Simulation summary

The band of the wag of PH2 bonded to Si (one mode per cell) at the reacting site after the step PH3(g) → PH2* + H* (at an adatom and the nearest rest atom (bare Si and bare Si)) on clean Si(111)-2×2 with adatoms (supercell cross-section 1.5 nm²) was studied in r2SCAN+rVV10 (remark: the product may have lower forms), where its harmonic vibrational frequency equals 638 cm-1 and its harmonic band position after H → D exchange equals 493 cm-1.